First-principles data

SCAN+rVV10 gives Li2GeSe3 [Cc, monoclinic] a hole effective mass (harmonic mean over directions) of 0.593 m_e.
PET-MAD-S 1.6 (machine-learned potential) predicts that BaHfSe3 [P-1, triclinic] has a modulus of rigidity (Hill average) of 10.04 GPa, a Young's modulus (Voigt–Reuss–Hill average) of 27.14 GPa, a νH of 0.352, a polycrystalline longitudinal elastic wave velocity vl of 2.638 km s⁻¹, a polycrystalline shear wave velocity of 1.261 km s⁻¹ and a Debye temperature derived from elastic moduli of 137.3 K.
DFT (LDA) predicts that ScFe2In [Fm-3m, cubic] (remark: doubtful) has a polycrystalline longitudinal elastic wave velocity vl of 5.508 km s⁻¹, a polycrystalline shear wave velocity of 2.829 km s⁻¹ and a Debye temperature derived from elastic moduli of 390.6 K.
DFT-r2SCAN gives Ca2As3PN8 [P1, triclinic] a V/N of 13 Å³/atom.
TASK gives BaSrCa2O2Se2 [P3m1, trigonal] (lattice fixed to that of BaSrCa2O2S2) a calculated direct band gap of 4.998 eV.
GLLB-SC predicts that GaBP2 [P-4m2, tetragonal] (+1% uniaxial strain parallel to [001]) has a calculated electronic band gap of 0.7 eV.
PET-MAD-S 1.6 (machine-learned potential) predicts that HfRu2P2 [I4/mmm, tetragonal] has an E_form of -0.9 eV/atom.
AM05 gives AlAsO4 [Fd-3m, cubic] an average electron effective mass of 0.35 m_e.
rev-vdW-DF2 predicts that Ba2CuN2 [I4/mmm, tetragonal] (remark: doubtful: it includes the strain energy of another functional's geometry) has an E_form of -0.5 eV/atom.
DFT-PBEsol gives Fe5NiGa2 [I4/mmm, tetragonal] (-1% isotropic strain within the (100) plane) an electronic density of states near the Fermi level (within about 0.2 eV) of 0.758 states/eV per atom, a spin polarisation of the electronic states near the Fermi level of -33.72 %, a maximum local spin moment of 2.352 μ_B, a strain energy per atom of 3.001 meV atom⁻¹ and an average in-plane stress (tensile positive) of -4.170 GPa.
PET-OMAD-S (machine-learned potential) predicts that Ga4PAs3 [P-4m2, tetragonal] has a V/N of 22 Å³/atom.
PET-OMat-S (machine-learned potential) gives Na2SrPbCl6 [R3, rhombohedral] (sheared by +3.38% between the [11-20] and [1-100] axes) a strain energy per atom of 0.862 meV atom⁻¹ and a shear stress component of 0.264 GPa.
PET-OMAD-S (machine-learned potential) predicts that LaScMo10 [I4/mmm] has a polycrystalline shear wave velocity of 2.689 km s⁻¹ and a Debye temperature derived from elastic moduli of 351.4 K.
DFT-PBEsol gives ScIr2Ga [Fm-3m, cubic] (+1% isotropic strain within the (110) plane) a V/N of 15 Å³/atom.
M06-SX gives Pb3CdSe2Te2 [R3m, rhombohedral] a calculated electronic band gap of 1.2 eV.
DFT-PBEsol predicts that Zr5Ru3 [P4/mmm] has a bulk modulus B of 161 GPa.